DFT results

a 3-atom Cu cluster on α-cristobalite SiO2(101) with 4.9 Si-H per nm², unreacted with the surface by r2SCAN+rVV10 (remark: this method missed its lab check; rests on an intact structure that is metastable against reacting with the surface; the flat form may be barely stable, or a saddle) → energy of the heaped or upright form less the flat-lying form 0.22 eV
wurtzite Al0.67Sc0.33N with La on 16.7% of the cation sites, (0001) film at +2% biaxial strain, one quasi-random Al24Sc16La8N48 cell by r2SCAN+rVV10 → mean Born effective charge of nitrogen at right angles to the c axis -3.01 e, mean transverse (Born) effective charge Z*T of N for displacement and polarization along c -3.16 e
bare Pt(111), one impact of a neutral 6.8 eV Xe atom, incident at 30° from the normal, on a line that passes 1.11 Å from Pt at the top and 1.77 Å from Pt at the top, slab at 0 K, depths below the host's highest atom, negative above it by r2SCAN molecular dynamics (remark: one trajectory, not a mean) → kinetic energy of the projectile at t = 1.3 fs 6.85 eV, kinetic energy of the projectile at t = 24 fs 6.90 eV, kinetic energy of the projectile at t = 44.4 fs 6.89 eV, kinetic energy of the projectile at t = 65 fs 6.62 eV, kinetic energy of the projectile at t = 86.3 fs 5.61 eV, kinetic energy of the projectile at t = 117.8 fs 1.40 eV
the aqueous equilibrium [Mn(H2O)6]²⁺ + C2O4²⁻ ⇌ [Mn(C2O4)(H2O)4] + 2 H2O, ligand, in any protonation state: oxalate by r2SCAN-D4/SMD//B3LYP-D4 with no outer waters (remark: the same calculation in ωB97M-V/SMD missed its lab check; the method's mean absolute error on like measurements is 8.8 log units) → common logarithm of the equilibrium binding constant at 25 °C 13.3
adsorbed O atom on CO-precovered Ru(0001), CO precoverage 9.8 × 10¹⁴ cm⁻², surface cell area 1.02 nm² by rev-vdW-DF2 → net adsorbate charge (Bader partitioning of the electron density) -0.82 e, adsorbate-induced work function change -0.06 eV, highest harmonic vibrational frequency of the adsorbate 472 cm-1
a-In–Ga–Zn–O with cation ratio In:Ga:Zn = 3:1:2, Ga atom (with a share of the trapped electrons; neighbours O at 1.88, 1.89 and 1.94 Å; nearest metal Zn at 2.75 Å; 1.46 Å from the defect) at an O vacancy (charge 0; the missing O was bonded to 2 In, 1 Ga and 1 Zn; nearest metals Ga at 1.5 Å, In at 1.9 Å, Zn at 2.0 Å, In at 2.6 Å and Ga at 3.0 Å) by r2SCAN ΔSCF (remark: not checked against measurements; a learned potential made the glass) → EB(Ga 2p) − ⟨EB(Ga 2p, defect-free film)⟩ -0.49 eV
F on O's site in a stack of monoclinic HfO2(010) between Pt(111) electrodes, 9.7 Å from the electrode's outer plane at interface 1, in the monoclinic HfO2, at a site bonded to 3 Hf, 9.4×10¹³ per cm² by LAK (remark: one site in one model; run without spin) → defect charge state q at the Fermi level of the electrode 1 e, ΔN_Bader of the electrode due to the defect (positive for electrons gained) 0.41, net atomic charge of F from Bader analysis -0.82 e
TiN(001)/amorphous ZrO2/TiN(001) with an excess of 5.2 O atoms nm⁻², O atom (bonded to 1 Ti at 1.87 Å and 2 Zr at 2.14 to 2.25 Å; 2.0 Å into the amorphous ZrO2 from the electrode's outer plane) in a stack by PBEsol ΔSCF on r2SCAN geometries (remark: atoms' shifts narrowly missed their lab check; one small model of the interface; the shift's zero is unsure by a few tenths of an eV) → ΔBE(O 1s) vs. the mean in amorphous ZrO2 at 3–5.5 Å from the metal 0.06 eV, initial-state O 1s core-level BE shift (zero at the mean line 3–5.5 Å from the metal in amorphous ZrO2) 0.42 eV, O 1s binding-energy shift due to final-state effects (reference: average line in amorphous ZrO2, 3 to 5.5 Å from the metal) -0.36 eV